La7Co2Sn3 (Cmmm)
functional: r²SCAN
states at Fermi level with spin-orbit coupling: 0.45 per eV per atom

NaTl3Mn2Br9 (P-3m1)
functional: r2SCAN+U+rVV10
states at the Fermi level: 0.12 per eV per atom

TiRuSi (Pnma)
functional: r²SCAN
states at the Fermi level per eV per atom of its element (Ti 3d): 0.36
states at the Fermi level per eV per atom of its element (Ru 4d): 0.19
states at the Fermi level per eV per atom of its element (Si 3p): 0.070

Li₂Zr₂Pt₂GaAl (P4̄m2, No. 115)
functional: r²SCAN
electrons per atom (filled shells, Ga 4p): 2.8
band centre from the valence band top (filled shells, Ga 4p): -2.19 eV
electrons per atom (filled shells, Al 3p): 2.7
band centre from the valence band top (filled shells, Al 3p): -2.17 eV

CaIrSb₂ (P4/nmm, No. 129)
functional: r²SCAN
nearest neighbours (Ir–Sb): 2.64 Å
nearest neighbours (Sb–Sb): 3.05 Å
nearest neighbours (Ca–Sb): 3.23 Å

Ca2Ir2Sn (Immm)
functional: r²SCAN
reflectance (450 nm): 43 %
reflectance (550 nm): 45 %
reflectance (633 nm): 50 %
reflectance (650 nm): 49 %

Fe₂Ni₃ (C2/m, No. 12)
functional: r²SCAN
elastic constant (C44): 107 GPa
elastic constant (C55): 75.9 GPa
elastic constant (C66): 135 GPa
elastic constant (C15): 30.9 GPa
elastic constant (C25): -17.4 GPa
elastic constant (C35): -25.8 GPa

Pd₃Au₂Sb₂ (C2/m, No. 12), antimony-121 Mössbauer spectra
functional: r²SCAN
isomer shift against InSb (Sb): -1.11 mm/s
quadrupole coupling (Sb): 2.14 mm/s
field gradient Vzz (Sb): -4.89 ×10²¹ V/m²
field gradient's asymmetry (Sb): 0.35

SrCd3Cl8 (R-3m)
functional: r2SCAN+rVV10
field gradient Vzz (Sr): 3.59 ×10²¹ V/m²
field gradient's asymmetry (Sr): 0.00
quadrupole coupling size (Sr): 26.4 MHz
highest NQR line (Sr): 4.41 MHz
field gradient Vzz (Cd): 3.99 ×10²¹ V/m²
field gradient's asymmetry (Cd): 0.45

Tl5I3Br2 (C2/m)
functional: r2SCAN with spin–orbit coupling
valence spin splitting: 0.00 meV
valence spin splitting coefficient α: 0.00 eV Å
conduction spin splitting: 0.00 meV
conduction spin splitting coefficient α: 0.00 eV Å

Zr₅ZnSn₃ (P6₃/mcm, No. 193)
functional: r²SCAN
mean interband ε2 from 800 to 2500 nm: 25

MgNiPtGa (I4̄m2, No. 119)
functional: r²SCAN
wavelength (dip in reflectance): 490 nm
reflectance (dip in reflectance): 49 %

C18H14Cl2PdS2 (P-1)
functional: r2SCAN+rVV10 shifted to the HSE06 gap
refractive index at 589 nm (at 43° from a): 1.90
refractive index at 589 nm (at 39° from b): 1.92
refractive index at 589 nm (at 27° from c): 2.03

Na3FePd2O6 (P-1)
functional: r2SCAN+U shifted to the HSE06 gap
refractive index at long wavelengths: 2.33
electronic permittivity: 5.41
refractive index at 589 nm: 2.58
birefringence at long wavelengths: 0.343
birefringence at 589 nm: 0.544
onset of direct absorption at 1 per μm: 2.26 eV

BaCuP2O7 (P-1)
functional: r2SCAN+U
electrons per atom (filled shells, O 2p): 5.1
band centre from the valence band top (filled shells, O 2p): -2.87 eV

Sr₂Rh₅Bi₄ (Fmmm, No. 69)
functional: r²SCAN
plasma frequency: 3.03 eV
rms Fermi velocity: 3.98 ×10⁵ m/s
resistivity times mean free path: 23.6 ×10⁻¹⁶ Ω m²
lowest plasma frequency: 2.03 eV
highest plasma frequency: 4.32 eV
resistivity times mean free path along best axis: 12.6 ×10⁻¹⁶ Ω m²

GdCrOS₂ (C2/m, No. 12)
functional: r²SCAN
electron density of states mass: 4.9 m_e
effective density of conduction states at 300 K: 2.7e+20 per cm³
distance to the next conduction band of its spin: 0.75 eV
hole mass: 0.46 m_e
hole density of states mass: 0.75 m_e
effective density of valence states at 300 K: 1.6e+19 per cm³

Ca3Mn(SO4)2(OH)6·3H2O (P63/mmc)
functional: r2SCAN+U
bulk modulus: 57 GPa

monoclinic lithium hexafluorozirconate (P2₁/c, No. 14)
functional: r²SCAN
elastic constant (C44): 23.6 GPa
elastic constant (C55): 32.1 GPa
elastic constant (C66): 25.3 GPa
elastic constant (C15): -6.9 GPa
elastic constant (C25): 2.1 GPa
elastic constant (C35): 2.0 GPa

VMn₄Ga₃ (P4/mmm, No. 123)
functional: r²SCAN
bulk modulus: 94 GPa

Pt₂CoAl (I4/mmm, No. 139)
functional: r²SCAN
sizes of spin moments (with spin-orbit coupling, Pt): 0.16 μB
sizes of spin moments (with spin-orbit coupling, Co): 2.01 μB
net spin moment (with spin-orbit coupling): 2.16 μB per formula unit

CuMgZn₂S₄ (I4̄2m, No. 121)
functional: r²SCAN
log moment slope with log volume: 4.81
hydrostatic bulk modulus: 71.9 GPa

La₂AgIn₇ (P4mm, No. 99)
functional: r²SCAN
colour CIELAB (L*): 83
colour CIELAB (a*): 0.00
colour CIELAB (b*): 0.00
colour CIELAB (C*): 0.00

Zr2TiGa (P4/mmm)
functional: r²SCAN
calculated band gap: 0.00 eV